We ran PBEsol on Si: silicon with 2 Pd and 1 H added, in charge state −1, structure 9f990c and found that its energy relative to the initial configuration is -0.11 eV.